First-principles data

According to PBE0-D3(BJ)/SMD//B3LYP-D4 with 12 explicit outer waters, the complexation equilibrium [Ba(H$_2$O)$_9$]²⁺ + H$_3$SiO$_4$⁻ ⇌ [Ba(H$_3$SiO$_4$)(H$_2$O)$_8$]⁺ + H$_2$O in water (ligand, in any protonation state: silicate) (remark: the same calculation in ωB97M-V/SMD missed its lab check; the method's mean absolute error on like measurements is 3.3 log units) has a log stability constant (log₁₀ K) at 25 °C of -5.2.
According to r2SCAN-D4/SMD//B3LYP-D4 with no outer waters, [Al(H$_2$O)$_6$]³⁺(aq) + C$_2$H$_4$NO$_2$⁻(aq) ⇌ [Al(C$_2$H$_4$NO$_2$)(H$_2$O)$_4$]²⁺(aq) + 2 H$_2$O (ligand, in any protonation state: glycinate) (remark: the same calculation in ωB97M-V/SMD missed its lab check; the method's mean absolute error on like measurements is 10.1 log units) has a log stability constant (log₁₀ K) at 25 °C of 19.1.
At the PBE0-D3(BJ)/SMD//B3LYP-D4 with 12 explicit outer waters level, the aqueous complex-formation reaction Sn(CH$_3$N$_5$)(OH)(H$_2$O)$_2$⁺ + CH$_2$N$_5$⁻ = Sn(CH$_2$N$_5$)(CH$_3$N$_5$)(OH)⁰ + 2 H$_2$O (ligand, in any protonation state: 5-aminotetrazolate) (remark: the same calculation in ωB97M-V/SMD missed its lab check; the method's mean absolute error on like measurements is 3.3 log units) shows a log stability constant (log₁₀ K) at 25 °C of 6.2.
At the r2SCAN-D4/SMD//B3LYP-D4 with no outer waters level, the aqueous equilibrium [Ce(H2O)8]³⁺ + C2H4O7P2⁴⁻ ⇌ [Ce(C2H4O7P2)(H2O)4]⁻ + 4 H2O (ligand, in any protonation state: 1-hydroxyethane-1,1-diphosphonate) (remark: the same calculation in ωB97M-V/SMD missed its lab check; the method's mean absolute error on like measurements is 10.1 log units; Ce's f orbital was held fixed, which can move it by several kJ/mol) shows a log stability constant (log₁₀ K) at 25 °C of 33.3.
At the ωB97M-V/SMD//B3LYP-D4 with no outer waters level, the aqueous equilibrium [Cu(NO3)2(H2O)2]⁻ + NO3⁻ ⇌ [Cu(NO3)3]²⁻ + 2 H2O (ligand, in any protonation state: nitrate) (remark: this method missed its lab check; the method's mean absolute error on like measurements is 9.3 log units) shows a log stability constant (log₁₀ K) at 25 °C of 0.5 and a Δ$_r$G° at 25 °C of -3.0 kJ/mol.
According to r2SCAN-D4/SMD//B3LYP-D4 with no outer waters, the aqueous equilibrium [Hg(C2O4)(H2O)3] + C2O4²⁻ ⇌ [Hg(C2O4)2(H2O)2]²⁻ + H2O (ligand, in any protonation state: oxalate) (remark: the same calculation in ωB97M-V/SMD missed its lab check; the method's mean absolute error on like measurements is 10.1 log units) has a log stability constant (log₁₀ K) at 25 °C of 10.6.
At the r2SCAN-D4/SMD//B3LYP-D4 with 12 explicit outer waters level, the aqueous-phase ligand exchange equilibrium [Rh(NH$_3$)$_2$(H$_2$O)$_4$]³⁺ + NH$_3$ ⇄ [Rh(NH$_3$)$_3$(H$_2$O)$_3$]³⁺ + H$_2$O (remark: the same calculation in ωB97M-V/SMD missed its lab check; the method's mean absolute error on like measurements is 2.9 log units) shows a log stability constant (log₁₀ K) at 25 °C of 7.7.
At the ωB97M-V/SMD//B3LYP-D4 with no outer waters level, the conversion of [Cd(C$_2$H$_7$NO)(H$_2$O)$_4$]²⁺ to [Cd(C$_2$H$_7$NO)$_2$(H$_2$O)$_2$]²⁺ in water with uptake of one C$_2$H$_7$NO and loss of 2 H$_2$O (ligand, in any protonation state: ethanolamine) (remark: this method missed its lab check; the method's mean absolute error on like measurements is 9.3 log units) shows a log stability constant (log₁₀ K) at 25 °C of 5.6 and a Δ$_r$G° at 25 °C of -32.1 kJ/mol.
At the PBE0-D3(BJ)/SMD//B3LYP-D4 with no outer waters level, the aqueous complex-formation reaction Zn(C$_5$H$_7$O$_2$)(H$_2$O)$_4$⁺ + C$_5$H$_7$O$_2$⁻ = Zn(C$_5$H$_7$O$_2$)$_2$(H$_2$O)$_2$⁰ + 2 H$_2$O (ligand, in any protonation state: acetylacetonate) (remark: the same calculation in ωB97M-V/SMD missed its lab check; the method's mean absolute error on like measurements is 10.0 log units) shows a log stability constant (log₁₀ K) at 25 °C of 11.1.
According to PBE0-D3(BJ)/SMD//B3LYP-D4 with no outer waters, the binding of C$_7$H$_4$O$_3$²⁻ to [Ce(H$_2$O)$_8$]³⁺ in water to give [Ce(C$_7$H$_4$O$_3$)(H$_2$O)$_6$]⁺ and 2 H$_2$O (ligand, in any protonation state: salicylate) (remark: the same calculation in ωB97M-V/SMD missed its lab check; the method's mean absolute error on like measurements is 10.0 log units) has a log stability constant (log₁₀ K) at 25 °C of 20.1.
At the ωB97M-V/SMD//B3LYP-D4 with 12 explicit outer waters level, the substitution of C$_2$H$_3$N$_3$ for H$_2$O in aqueous [Mn(C$_2$H$_3$N$_3$)(H$_2$O)$_5$]²⁺ to form [Mn(C$_2$H$_3$N$_3$)$_2$(H$_2$O)$_4$]²⁺ (ligand, in any protonation state: 1,2,4-triazole) (remark: this method missed its lab check; the method's mean absolute error on like measurements is 2.5 log units) shows a log stability constant (log₁₀ K) at 25 °C of 1.0 and a Δ$_r$G° at 25 °C of -5.6 kJ/mol.
At the ωB97M-V/SMD//B3LYP-D4 with 12 explicit outer waters level, [Ce(H$_2$O)$_8$]³⁺(aq) + C$_2$H$_4$NO$_2$⁻(aq) ⇌ [Ce(C$_2$H$_4$NO$_2$)(H$_2$O)$_6$]²⁺(aq) + 2 H$_2$O (ligand, in any protonation state: acetohydroxamate) (remark: this method missed its lab check; the method's mean absolute error on like measurements is 2.5 log units) shows a log stability constant (log₁₀ K) at 25 °C of 6.9 and a Δ$_r$G° at 25 °C of -39.5 kJ/mol.